| compound | space group | theory | remark | result |
|---|---|---|---|---|
| ordered Cs0.5K0.25Rb0.25CaSb | I4mm, No. 107 | SCAN | doubtful: it includes the strain energy of another functional's geometry | formation energy -0.92 eV/atom |
| HfAg2 | P6/mmm, No. 191 | PET-OMat-S (machine-learned potential) | - | elastic constant C44 23.36 GPa; Poisson's ratio (Hill average) 0.332; longitudinal speed of sound in a polycrystal 3.650 km/s; transverse speed of sound in a polycrystal 1.829 km/s; elastic Debye temperature 229.9 K |